Relaxed structures from a DFT study of O on As's site at the Ga core of the Lomer edge dislocation in GaAs (F-43m)

They can include metastable forms and reference structures, such as a clean host or a free molecule. Learned potentials proposed many of the starting structures, and made any amorphous part.

The defect in the dipole's cell (As279Ga280O, charge -1), relaxed in r2SCAN:
560
Lattice="19.9079 -20.1493 -2.0116 19.9108 20.1493 1.9971 0 0 16.0337" pbc="T T T"
Ga 19.961 -18.003 -0.008
As 22.078 -16.582 -0.02
As 18.099 -16.49 -0.007
Ga 24.445 -12.297 -0.009
Ga 20.455 -12.241 -0.008
Ga 16.544 -12.131 -0.008
Ga 12.633 -11.978 -0.005
As 26.518 -10.903 -0.013
As 18.536 -10.75 -0.008
As 22.47 -10.815 -0.007
As 10.617 -10.671 -0.004
As 14.633 -10.664 -0.006
Ga 8.625 -6.678 -0.003
Ga 12.576 -6.64 -0.005
Ga 16.493 -6.551 -0.006
Ga 20.376 -6.475 -0.007
Ga 24.393 -6.471 -0.009
Ga 28.483 -6.4 -0.01
Ga 32.553 -6.401 -0.011
As 10.58 -5.327 -0.004
As 6.715 -5.227 -0.003
As 14.493 -5.207 -0.005
As 18.357 -5.035 -0.006
As 22.326 -5.029 -0.009
As 26.369 -4.984 -0.007
As 34.665 -4.986 -0.015
As 30.517 -4.881 -0.011
Ga 4.89 -1.286 -0.002
Ga 11.824 -1.135 -0.003
Ga 9.361 -0.864 -0.003
Ga 1.458 -0.784 0
Ga 15.71 -0.817 -0.005
Ga 19.71 -0.74 -0.007
Ga 23.745 -0.7 -0.006
Ga 37.29 -0.708 -0.017
Ga 27.802 -0.628 -0.011
Ga 33.247 -0.63 -0.011
Ga 8.384 1.863 1.73
Ga 10.53 -3.918 1.943
As 8.711 -2.336 1.929
As 6.337 3.372 1.918
As 19.548 -19.401 1.994
Ga 22.276 -15.153 1.985
Ga 18.312 -15.078 1.997
As 24.387 -13.792 1.966
As 20.353 -13.668 1.992
As 16.482 -13.511 1.996
Ga 18.532 -9.354 1.996
Ga 22.47 -9.368 1.997
Ga 26.508 -9.413 1.992
Ga 10.615 -9.327 1.999
Ga 14.616 -9.314 1.997
As 8.604 -8.013 2.003
As 12.609 -7.99 1.995
As 16.575 -7.924 1.997
As 20.478 -7.903 1.997
As 24.476 -7.935 1.995
As 28.506 -7.898 1.994
Ga 6.859 -3.849 1.978
Ga 14.358 -3.83 1.986
Ga 18.163 -3.623 1.999
Ga 22.139 -3.597 1.996
Ga 26.234 -3.523 1.997
Ga 34.792 -3.526 1.991
Ga 30.517 -3.378 1.994
As 12.403 -2.466 1.976
As 16.108 -2.209 1.999
As 20.052 -2.147 1.997
As 24.066 -2.122 1.999
As 36.96 -2.124 1.99
As 28.22 -2.016 1.994
As 32.814 -2.014 1.994
Ga 13.103 1.922 1.999
Ga 4.101 2.084 2.019
Ga 17.203 2.102 1.999
Ga 21.208 2.146 1.999
Ga 25.12 2.213 1.995
Ga 35.953 2.215 1.992
Ga 28.798 2.671 1.996
Ga 32.269 2.671 1.99
As 10.698 3.123 1.977
As 15.026 3.479 2.002
As 19.116 3.587 2
As 23.068 3.656 1.996
As 26.776 3.931 1.996
As 34.292 3.931 1.99
As 30.534 4.271 1.993
Ga 8.613 7.71 1.997
Ga 12.642 7.721 2.006
Ga 16.711 7.856 2.001
Ga 20.697 7.907 1.997
Ga 24.599 8.007 1.997
Ga 28.515 8.167 1.994
As 10.622 9.232 2.001
As 14.637 9.254 2.003
As 18.68 9.335 1.997
As 22.611 9.397 1.997
As 26.507 9.471 1.995
Ga 20.724 13.637 1.997
Ga 24.627 13.576 1.995
Ga 16.727 13.669 1.999
As 18.791 15.105 1.999
As 22.737 15.064 1.996
As 5.002 -2.349 2.119
As 7.778 0.56 3.861
Ga 19.946 -17.998 4
As 22.046 -16.568 3.995
As 18.087 -16.486 4.003
Ga 24.456 -12.324 3.982
Ga 20.456 -12.245 3.998
Ga 16.545 -12.131 4
Ga 12.633 -11.976 4.003
As 26.516 -10.911 3.992
As 18.539 -10.752 3.999
As 22.48 -10.831 3.992
As 10.618 -10.667 4.004
As 14.634 -10.664 4
Ga 8.637 -6.66 4.001
Ga 12.562 -6.618 3.98
Ga 16.489 -6.548 3.996
Ga 20.379 -6.48 4.003
Ga 24.394 -6.474 4
Ga 28.483 -6.402 3.999
Ga 32.554 -6.401 3.998
As 10.576 -5.283 3.958
As 6.735 -5.204 3.995
As 14.491 -5.197 3.991
As 18.36 -5.038 4.002
As 22.328 -5.031 4
As 26.369 -4.985 4.002
As 34.668 -4.986 3.996
As 30.518 -4.882 3.998
Ga 9.392 -1.223 4.014
Ga 11.827 -1.22 4.004
Ga 5.566 -0.785 4.004
Ga 15.689 -0.817 4.004
Ga 1.52 -0.749 4.011
Ga 19.704 -0.741 4.001
Ga 23.743 -0.7 4.003
Ga 37.306 -0.7 3.992
Ga 27.801 -0.628 3.998
Ga 33.252 -0.629 3.997
As 13.491 0.532 4.003
As 3.671 0.694 4.01
As 17.565 0.698 4.002
As 21.598 0.746 4.003
As 25.618 0.835 3.999
As 35.441 0.842 3.996
As 29.285 1.334 4.001
As 31.775 1.335 3.995
Ga 10.637 4.629 4.008
Ga 6.459 4.841 3.965
Ga 14.846 4.913 4.008
Ga 18.895 5.007 4.005
Ga 22.846 5.064 4
Ga 26.685 5.301 4
Ga 34.38 5.304 3.995
Ga 30.533 5.57 3.997
As 8.602 6.192 3.994
As 12.664 6.205 4.002
As 16.807 6.408 4.007
As 20.813 6.489 4.002
As 24.671 6.633 4.001
As 28.523 6.835 3.999
As 32.541 6.837 3.997
Ga 10.615 10.737 4.006
Ga 14.63 10.738 4.009
Ga 18.663 10.773 4.005
Ga 22.604 10.787 4.003
Ga 26.515 10.814 4
As 16.659 12.212 4.006
As 20.65 12.23 4.008
As 24.561 12.215 4.001
As 12.629 12.252 4.006
Ga 22.857 16.417 4.039
Ga 18.959 16.533 4.006
As 21.045 17.979 4.014
As 19.549 -19.4 6.003
Ga 18.303 -15.074 6.008
Ga 22.26 -15.146 6.002
As 24.355 -13.76 6.002
As 20.342 -13.66 6.006
As 16.475 -13.505 6.008
Ga 18.533 -9.355 6.002
Ga 22.48 -9.386 6.004
Ga 26.507 -9.421 6.001
Ga 10.62 -9.32 6.006
Ga 14.612 -9.305 5.998
As 8.611 -8.002 6.006
As 12.608 -7.974 5.988
As 16.576 -7.921 6.001
As 20.487 -7.913 6.004
As 24.478 -7.94 6.003
As 28.505 -7.904 6.001
Ga 10.607 -4.008 6.003
Ga 6.846 -3.854 6.01
Ga 14.388 -3.851 6.006
Ga 18.171 -3.623 6.006
Ga 22.144 -3.597 6.004
Ga 26.237 -3.523 6.005
Ga 34.805 -3.522 5.998
Ga 30.522 -3.377 6.001
As 8.783 -2.489 6.014
As 12.439 -2.501 6.005
As 5.126 -2.203 6.001
As 16.119 -2.211 6.007
As 20.058 -2.147 6.005
As 24.069 -2.122 6.007
As 36.979 -2.12 5.997
As 28.223 -2.017 6.002
As 32.823 -2.014 6.002
Ga 8.195 1.913 5.954
Ga 13.064 1.911 6.006
Ga 4.057 2.101 6.016
Ga 17.191 2.1 6.006
Ga 21.203 2.146 6.007
Ga 25.117 2.213 6.004
Ga 35.947 2.217 6.001
Ga 28.796 2.671 6.005
Ga 32.266 2.672 5.999
As 10.628 3.095 6.002
As 6.249 3.453 6.002
As 15.003 3.466 6.007
As 19.108 3.584 6.008
As 23.064 3.655 6.005
As 26.774 3.931 6.005
As 34.288 3.933 6
As 30.531 4.272 6.002
Ga 8.606 7.7 6.006
Ga 12.634 7.706 6.01
Ga 16.709 7.856 6.012
Ga 20.696 7.907 6.007
Ga 24.6 8.007 6.006
Ga 28.517 8.169 6.002
As 10.618 9.223 6.007
As 14.63 9.246 6.011
As 18.68 9.335 6.01
As 22.612 9.396 6.007
As 26.508 9.472 6.005
Ga 20.728 13.638 6.022
Ga 24.649 13.592 5.997
Ga 16.732 13.672 6.011
As 18.797 15.109 6.014
As 22.743 15.059 6.048
Ga 19.946 -17.998 8.007
As 22.046 -16.568 8.009
As 18.087 -16.487 8.011
Ga 24.455 -12.323 8.021
Ga 20.453 -12.242 8.013
Ga 16.537 -12.121 8.01
Ga 12.634 -11.971 8.012
As 26.516 -10.911 8.009
As 22.478 -10.83 8.018
As 10.62 -10.66 8.013
As 18.535 -10.747 8.011
As 14.627 -10.647 8.012
Ga 8.635 -6.664 8.014
Ga 12.592 -6.656 8.012
Ga 16.5 -6.555 8.01
Ga 20.383 -6.481 8.006
Ga 24.396 -6.474 8.006
Ga 28.485 -6.402 8.004
Ga 32.559 -6.4 8.003
As 10.609 -5.339 8.013
As 6.726 -5.216 8.014
As 14.504 -5.213 8.011
As 18.365 -5.039 8.009
As 22.331 -5.032 8.007
As 26.372 -4.985 8.008
As 34.675 -4.984 8.001
As 30.521 -4.882 8.004
Ga 9.407 -1.214 8.013
Ga 11.84 -1.228 8.013
Ga 5.566 -0.814 8.014
Ga 15.691 -0.819 8.011
Ga 1.534 -0.735 8.017
Ga 19.704 -0.741 8.009
Ga 23.743 -0.7 8.011
Ga 37.311 -0.697 8
Ga 27.801 -0.628 8.006
Ga 33.254 -0.628 8.006
As 7.758 0.545 8.014
As 13.492 0.532 8.012
As 3.682 0.693 8.017
As 17.565 0.698 8.009
As 21.597 0.745 8.011
As 25.618 0.835 8.007
As 35.442 0.841 8.005
As 29.285 1.333 8.009
As 31.775 1.335 8.003
Ga 10.62 4.62 8.013
Ga 6.417 4.899 8.015
Ga 14.835 4.905 8.011
Ga 18.891 5.006 8.012
Ga 22.846 5.064 8.009
Ga 26.686 5.303 8.009
Ga 34.376 5.307 8.004
Ga 30.532 5.572 8.006
As 8.59 6.196 8.013
As 12.653 6.198 8.012
As 16.799 6.401 8.012
As 20.811 6.487 8.01
As 24.671 6.633 8.01
As 28.523 6.838 8.008
As 32.539 6.841 8.006
Ga 10.613 10.731 8.013
Ga 14.63 10.735 8.015
Ga 18.666 10.775 8.016
Ga 22.614 10.793 8.008
Ga 26.522 10.822 8.006
As 12.629 12.248 8.013
As 16.661 12.211 8.014
As 20.656 12.231 8.025
As 24.571 12.224 8.005
Ga 18.992 16.55 8.012
Ga 22.973 16.533 8.01
As 21.082 18.002 8.014
As 19.548 -19.401 10.012
Ga 22.274 -15.152 10.018
Ga 18.309 -15.075 10.014
As 24.386 -13.792 10.037
As 20.352 -13.666 10.018
As 16.479 -13.506 10.012
Ga 18.529 -9.351 10.016
Ga 22.469 -9.368 10.012
Ga 26.509 -9.413 10.009
Ga 10.619 -9.32 10.02
Ga 14.61 -9.304 10.025
As 8.61 -8.002 10.022
As 12.606 -7.973 10.036
As 16.573 -7.919 10.02
As 20.478 -7.903 10.013
As 24.476 -7.935 10.012
As 28.507 -7.899 10.009
Ga 10.607 -4.008 10.023
Ga 6.846 -3.854 10.018
Ga 14.388 -3.851 10.017
Ga 18.172 -3.624 10.013
Ga 22.143 -3.598 10.011
Ga 26.237 -3.523 10.013
Ga 34.806 -3.522 10.006
Ga 30.522 -3.377 10.009
As 8.783 -2.489 10.011
As 12.439 -2.501 10.021
As 5.126 -2.203 10.028
As 16.119 -2.211 10.015
As 20.058 -2.147 10.013
As 24.069 -2.122 10.014
As 36.979 -2.12 10.004
As 28.223 -2.017 10.01
As 32.823 -2.015 10.009
Ga 13.064 1.911 10.017
Ga 4.057 2.1 10.017
Ga 17.19 2.099 10.013
Ga 21.203 2.145 10.015
Ga 25.118 2.213 10.011
Ga 35.946 2.217 10.008
Ga 28.796 2.671 10.013
Ga 32.266 2.672 10.006
As 10.628 3.095 10.024
As 6.249 3.453 10.028
As 15.003 3.466 10.015
As 19.108 3.583 10.016
As 23.065 3.654 10.012
As 26.774 3.93 10.012
As 34.288 3.933 10.007
As 30.531 4.272 10.01
Ga 8.606 7.7 10.02
Ga 12.634 7.705 10.016
Ga 16.707 7.852 10.014
Ga 20.701 7.909 10.012
Ga 24.605 8.011 10.013
Ga 28.52 8.174 10.011
As 10.618 9.223 10.019
As 14.63 9.245 10.017
As 18.678 9.328 10.012
As 22.617 9.401 10.013
As 26.513 9.478 10.011
Ga 24.643 13.59 10.012
Ga 16.742 13.677 10.015
Ga 20.761 13.677 10.014
As 18.809 15.118 10.015
As 22.785 15.116 10.012
Ga 8.196 1.913 10.074
Ga 19.96 -18.002 12.012
As 22.077 -16.582 12.023
As 18.098 -16.488 12.019
Ga 24.445 -12.297 12.012
Ga 20.454 -12.24 12.019
Ga 16.544 -12.131 12.019
Ga 12.633 -11.977 12.021
As 26.518 -10.903 12.014
As 22.47 -10.815 12.017
As 10.618 -10.667 12.021
As 14.633 -10.663 12.022
As 18.536 -10.75 12.019
Ga 8.637 -6.66 12.026
Ga 12.562 -6.617 12.044
Ga 16.488 -6.546 12.026
Ga 20.377 -6.476 12.017
Ga 24.394 -6.471 12.015
Ga 28.484 -6.4 12.013
Ga 32.555 -6.4 12.011
As 6.735 -5.204 12.032
As 14.49 -5.197 12.033
As 18.358 -5.036 12.019
As 22.327 -5.03 12.016
As 26.37 -4.984 12.017
As 34.669 -4.985 12.008
As 30.519 -4.881 12.013
Ga 9.392 -1.223 12.012
Ga 11.827 -1.22 12.021
Ga 5.566 -0.785 12.025
Ga 15.689 -0.817 12.017
Ga 1.52 -0.75 12.023
Ga 19.704 -0.741 12.017
Ga 23.743 -0.7 12.018
Ga 37.306 -0.7 12.009
Ga 27.801 -0.628 12.014
Ga 33.252 -0.629 12.014
As 13.491 0.532 12.021
As 3.671 0.693 12.023
As 17.565 0.697 12.017
As 21.598 0.745 12.019
As 25.618 0.835 12.015
As 35.441 0.842 12.013
As 29.285 1.333 12.017
As 31.775 1.334 12.01
Ga 10.636 4.628 12.018
Ga 14.845 4.911 12.015
Ga 18.895 5.007 12.018
Ga 22.848 5.064 12.016
Ga 26.687 5.303 12.016
Ga 34.379 5.306 12.011
Ga 30.534 5.572 12.013
As 8.602 6.191 12.032
As 12.663 6.204 12.023
As 16.806 6.406 12.019
As 20.814 6.489 12.016
As 24.673 6.633 12.016
As 28.525 6.838 12.014
As 32.541 6.841 12.012
Ga 10.616 10.737 12.019
Ga 14.633 10.739 12.018
Ga 18.667 10.774 12.01
Ga 22.614 10.793 12.018
Ga 26.522 10.822 12.017
As 16.663 12.213 12.016
As 20.656 12.231 12.002
As 24.571 12.224 12.019
As 12.631 12.252 12.019
Ga 18.992 16.549 12.019
Ga 22.973 16.533 12.015
As 21.082 18.002 12.015
As 10.576 -5.282 12.068
Ga 6.458 4.842 12.064
As 7.778 0.56 12.166
As 5.002 -2.349 13.91
As 19.528 -19.398 14.019
Ga 18.31 -15.077 14.023
Ga 22.272 -15.143 14.019
As 20.348 -13.663 14.022
As 24.355 -13.744 14.018
As 16.48 -13.511 14.022
Ga 18.532 -9.353 14.022
Ga 22.471 -9.367 14.022
Ga 26.508 -9.411 14.017
Ga 10.615 -9.327 14.027
Ga 14.616 -9.313 14.025
As 8.604 -8.013 14.024
As 12.609 -7.99 14.029
As 16.575 -7.923 14.025
As 20.478 -7.902 14.022
As 24.476 -7.934 14.02
As 28.507 -7.897 14.018
Ga 6.859 -3.849 14.049
Ga 14.357 -3.83 14.038
Ga 18.162 -3.622 14.022
Ga 22.139 -3.596 14.02
Ga 26.235 -3.523 14.022
Ga 34.792 -3.526 14.014
Ga 30.518 -3.377 14.018
As 16.107 -2.209 14.023
As 20.052 -2.147 14.022
As 24.066 -2.122 14.023
As 36.96 -2.124 14.01
As 28.22 -2.017 14.018
As 32.814 -2.015 14.017
Ga 13.102 1.922 14.025
Ga 4.1 2.085 14.014
Ga 17.203 2.101 14.021
Ga 21.208 2.146 14.023
Ga 25.121 2.213 14.019
Ga 35.953 2.216 14.016
Ga 28.799 2.672 14.021
Ga 32.269 2.671 14.014
As 10.698 3.122 14.049
As 15.026 3.478 14.02
As 19.117 3.586 14.023
As 23.069 3.655 14.02
As 26.776 3.931 14.02
As 34.292 3.932 14.015
As 30.534 4.271 14.017
Ga 8.613 7.71 14.029
Ga 12.643 7.72 14.019
Ga 16.712 7.856 14.021
Ga 20.698 7.907 14.02
Ga 24.601 8.007 14.02
Ga 28.517 8.169 14.019
As 10.623 9.232 14.024
As 14.637 9.253 14.023
As 18.682 9.335 14.018
As 22.613 9.397 14.02
As 26.508 9.472 14.018
Ga 20.728 13.638 14.005
Ga 24.649 13.592 14.026
Ga 16.732 13.672 14.021
As 18.797 15.109 14.017
As 22.743 15.059 13.976
Ga 10.53 -3.918 14.083
As 12.403 -2.466 14.051
As 8.711 -2.336 14.097
As 6.337 3.372 14.11
Ga 8.384 1.863 14.298
As 13.538 0.556 16.029
As 3.642 0.707 16.033
As 17.578 0.702 16.026
As 21.602 0.746 16.028
As 25.62 0.835 16.024
As 35.436 0.843 16.021
O 8.465 0.929 16.031
As 29.286 1.334 16.025
As 31.774 1.335 16.019
Ga 10.674 4.668 16.03
Ga 6.412 4.918 16.031
Ga 14.854 4.913 16.028
Ga 18.898 5.007 16.028
Ga 22.848 5.064 16.025
Ga 26.686 5.301 16.025
Ga 34.379 5.304 16.02
Ga 30.533 5.57 16.022
As 8.603 6.203 16.03
As 12.684 6.229 16.029
As 16.812 6.41 16.029
As 20.815 6.489 16.025
As 24.672 6.633 16.025
As 28.523 6.835 16.023
As 32.54 6.837 16.021
Ga 10.617 10.739 16.029
Ga 14.631 10.739 16.029
Ga 18.664 10.773 16.024
Ga 22.605 10.787 16.024
Ga 26.516 10.814 16.023
As 16.66 12.212 16.026
As 20.651 12.23 16.02
As 24.562 12.215 16.022
As 12.63 12.253 16.029
Ga 22.857 16.417 15.986
Ga 18.959 16.533 16.025
As 21.045 17.979 16.015
